Calculated properties

When GaInSe2 [No. 164] is calculated with r2SCAN+D4, the CBM effective mass is 0.12 m₀.
We ran PBE+D3(BJ) on the Cl_S defect (site 1 of 2) in 3R-niobium disulfide (dopant: Cl, 4.17%) and found that its cell parameter a is 3.298 angstrom, its length of lattice vector c is 17.69 angstrom, its average distance from the dopant site to its 3 nearest neighbors is 2.553 angstrom and its relative change in volume per atom is 0.387 %.
We ran HSE06@PBE on a (11-20)-oriented AlInPAs surface [No. 156] (4.1 Å thick) and found that its ionization energy is 6.03 eV.
When a (100)-oriented ZnCd2S2Se surface [No. 119] (6.1 Å thick) is calculated with HSE06@PBE, the calculated minimum vertical band gap is 2.457 eV.
When the Ti_In defect in In3AlAs4 [No. 215] (1 out of 12) is calculated with DFT-PBEsol, the cell parameter a is 5.967 angstrom, the average distance from the dopant site to its 4 nearest neighbors is 2.505 angstrom and the relative change in volume per atom is -0.734 %.
When B2 CoBe is calculated with DFT-PBEsol, the density of states within about 0.2 eV of the Fermi energy is 0.968 states/eV per atom, the ⟨vF⟩ is 3.437 10⁵ m/s, the spin polarisation near the Fermi level is -50.71 % and the largest local magnetic moment (spin contribution) is 0.365 μB.
We ran DFT (LDA) on the (100) surface of TaW [Cmmm] (8.0 Å film) and found that its E_vac − EF is 4.28 eV.
We ran DFT-PBE on Al substituting for Hg (site 3 of 6) in Hg2SSe [P3m1] (1 in 18) (remark: doubtful: it includes the strain energy of another functional's geometry) and found that its ΔE_sub is -1.76 eV.
When cubic perovskite barium titanate is calculated with DFT (r2SCAN), the Hill shear modulus is 119.9 GPa, the aggregate Young's modulus Y (VRH) is 294.9 GPa, the elastic stiffness constant C11 is 319.0 GPa, the elastic stiffness constant C12 is 113.6 GPa, the elastic stiffness constant C44 is 132.9 GPa and the Poisson's ratio (Voigt–Reuss–Hill average) is 0.230. Measurements on BaTiO3 (Pm-3m) find a Young's modulus of 120 GPa (cubic, ceramic, above Tc), a C11 of 214 GPa (cubic), a C12 of 140 GPa (cubic) and a C44 of 119 GPa (cubic). Measurements on BaTiO3 (P4mm) find a Poisson's ratio of 0.3 (ceramic, poled, 5.55 g/cm3). Measurements on BaTiO3 (tetragonal, P4mm) find a shear modulus of 67 GPa (polycrystal, 293 K, isotropic average from single-crystal data).
When TaNbN2 [Imm2] is calculated with PET-MAD-S 1.6 (machine-learned potential) (remark: without LO-TO splitting), the highest-frequency Γ mode without LO–TO splitting is 570 1/cm.
When LiAg3Be4P4 [I4mm] is calculated with PET-OMat-S (machine-learned potential), the highest Gamma-point phonon wavenumber of the calculated cell is 564.8 1/cm.
We ran DFT-PBEsol on a (010)-oriented HgCd2MgSe4 surface [No. 8] (8.6 Å thick) and found that its calculated minimum vertical band gap is 1.395 eV.
When vanadium dioxide(R) is calculated with DFT-PBE, the density of states within about 0.2 eV of the Fermi energy is 0.467 states/eV per atom, the spin polarisation near the Fermi level is 95.82 % and the largest local magnetic moment (spin contribution) is 1.017 μB.
We ran SevenNet-0 (machine-learned potential) on AlBiSc2O6 [No. 146] and found that its bulk modulus K is 152 GPa.
We ran DFT (r2SCAN) on a sheet of Bi2Sb4Se3Te6 [No. 12] (number of layers: 1) and found that its direction-averaged hole mass mh (harmonic mean) is 0.473 m₀.
We ran DFT-PBEsol on a (010)-oriented WSiGe surface [No. 59] (12.0 Å thick) and found that its E_vac − EF is 4.52 eV.